Simulation summary

Compound	Symmetry	System	Theory	Remark	Result
orthorhombic NiCo$_5$	Cmmm	-0.8% strain applied along the [100] axis	v2-sregTM	-	N(E) within ~0.2 eV of E$_F$ 1.044 states/eV per atom; spin polarization around the Fermi energy -73.84 %; maximum atom-resolved spin moment 1.783 μ_B
orthorhombic Mo$_3$V$_3$Ge$_2$	Pmm2	-	AM05	-	N(E) within ~0.2 eV of E$_F$ 0.420 states/eV per atom
orthorhombic CoPuC$_2$	Amm2	+2.25% (001) biaxial strain	DFT-PBEsol	-	N(E) within ~0.2 eV of E$_F$ 1.812 states/eV per atom; Fermi-surface average of v$_F$ 0.801 10⁵ m/s; spin polarization around the Fermi energy 86.36 %; maximum atom-resolved spin moment 4.377 μ_B; E$_{strain}$ 9.379 meV/atom; average in-plane stress (tensile positive) 5.566 GPa
tetragonal Zn$_5$CoZr	P4/mmm	-	DFT-PBEsol	-	N(E) within ~0.2 eV of E$_F$ 0.690 states/eV per atom
tetragonal CuMn$_4$V$_5$	P4/mmm	-	AM05	-	N(E) within ~0.2 eV of E$_F$ 0.578 states/eV per atom
TiCrAlC	P-3m1	-	rSCAN	-	N(E) within ~0.2 eV of E$_F$ 0.421 states/eV per atom
Au2GaPb2	Cmc21	-1.5% uniaxial strain along [100]	DFT-PBEsol	-	N(E) within ~0.2 eV of E$_F$ 0.310 states/eV per atom; E$_{strain}$ 0.959 meV/atom; uniaxial stress (tension positive) -0.850 GPa
trigonal Hg$_2$YbP$_2$	P$\bar{3}$m1	-	mBEEF	doubtful	N(E) within ~0.2 eV of E$_F$ 0.025 states/eV per atom
Zr8W	I4/mmm	+1% biaxial strain in the (001) plane	DFT-PBEsol	-	N(E) within ~0.2 eV of E$_F$ 1.508 states/eV per atom; E$_{strain}$ 1.300 meV/atom; average in-plane stress (tensile positive) 1.086 GPa
V2MoNi	P4/mmm	at 1.5 GPa	DFT (r2SCAN)	-	N(E) within ~0.2 eV of E$_F$ 1.230 states/eV per atom
tetragonal FeSc$_2$Mg	P4/mmm	-1% (001) biaxial strain	DFT-PBEsol	-	N(E) within ~0.2 eV of E$_F$ 0.485 states/eV per atom; E$_{strain}$ 1.937 meV/atom; average in-plane stress (tensile positive) -1.395 GPa
PtZn2Ge	P63/mmc	+3% biaxial strain in the (0001) plane	DFT (LDA)	-	N(E) within ~0.2 eV of E$_F$ 0.196 states/eV per atom
Co4RhAl5	P4/mmm	-	DFT (r2SCAN)	doubtful	N(E) within ~0.2 eV of E$_F$ 0.425 states/eV per atom
hexagonal Lu$_2$N	P6$_3$mc	-	OFR2	-	N(E) within ~0.2 eV of E$_F$ 0.669 states/eV per atom
monoclinic SnLa$_4$PTe$_2$	P2/m	-	DFT-PBEsol	-	N(E) within ~0.2 eV of E$_F$ 0.381 states/eV per atom
tetragonal Zr$_3$Se$_2$	I4/mmm	-	DFT (LDA)	-	N(E) within ~0.2 eV of E$_F$ 0.438 states/eV per atom
monoclinic Sn$_2$In$_3$Pd$_4$	C2/m	-	HISS	-	N(E) within ~0.2 eV of E$_F$ 0.268 states/eV per atom
AuCd-type PtMo	-	+0.5% strain applied along the [100] axis	DFT-PBEsol	-	N(E) within ~0.2 eV of E$_F$ 0.739 states/eV per atom; Fermi-surface average of v$_F$ 3.741 10⁵ m/s; E$_{strain}$ 0.589 meV/atom; uniaxial stress (tension positive) 2.541 GPa
CaMg2AgSi	I4mm	-	optPBE-vdW	-	N(E) within ~0.2 eV of E$_F$ 0.422 states/eV per atom
monoclinic ReMoPBi$_3$	Cm	-	HISS	-	N(E) within ~0.2 eV of E$_F$ 0.460 states/eV per atom
tetragonal Pt$_6$IrFe	I4/mmm	-	DFT (r2SCAN)	-	N(E) within ~0.2 eV of E$_F$ 0.721 states/eV per atom; spin polarization around the Fermi energy 10.21 %; maximum atom-resolved spin moment 3.510 μ_B
Sr2InBi5	I4/mmm	started as Fmmm	DFT-PBEsol	-	N(E) within ~0.2 eV of E$_F$ 0.559 states/eV per atom; relative energy E$_{rel}$ (reference: I4/mmm structure) 0.00 meV/atom
orthorhombic Pb$_3$Sn$_2$Si$_3$	Amm2	+0.75% (001) biaxial strain	DFT (r2SCAN)	doubtful: the k-mesh, or the interpolation on it, may be too coarse	N(E) within ~0.2 eV of E$_F$ 0.122 states/eV per atom
orthorhombic GaFe$_3$N	Cmcm	-	hybrid DFT (HSE06)	-	N(E) within ~0.2 eV of E$_F$ 0.225 states/eV per atom; spin polarization around the Fermi energy -19.57 %; maximum atom-resolved spin moment 3.241 μ_B